Calculated properties

1. Au2ZnPt in I4/mmm: r2SCAN+rVV10+SOC (remark: doubtful: it includes the strain energy of another functional's geometry) enthalpy of mixing ΔH_mix from the P4/mmm end members PtAu3 and PtZn3 -149.5 meV atom⁻¹